Formula	Symmetry	Functional	Result
In2MgY4	No. 166	DFT-r2SCAN	per-atom electron population of the occupied Y(4d) states 2.1; band center ε_4d − E_F of occupied Y states -1.49 eV; per-atom electron population of the occupied In(5s) states 1.2; band center ε_5s − E_F of occupied In states -5.97 eV; per-atom electron population of the occupied In(5p) states 2.8; band center ε_5p − E_F of occupied In states -1.85 eV
Ca2Ni3AlSi4	P-4m2	DFT-r2SCAN	absorptive part of the interband relative permittivity at 0.5 eV 68; absorptive part of the interband relative permittivity at 0.75 eV 34; absorptive part of the interband relative permittivity at 1 eV 24; absorptive part of the interband relative permittivity at 1.25 eV 19; absorptive part of the interband relative permittivity at 1.5 eV 14; absorptive part of the interband relative permittivity at 2 eV 9.9
NaLi2Sb	Fm-3m	DFT-r2SCAN	B/G 1.22; longitudinal elastic wave velocity (v_l) 4.41 km/s; v_t 2.76 km/s; average sound velocity 3.04 km/s; Debye temperature 335 K; glass limit of κ_lat 0.76 W/m-K
Pt2RhHf	No. 123	DFT-r2SCAN	theoretical band gap with SOC 0.00 eV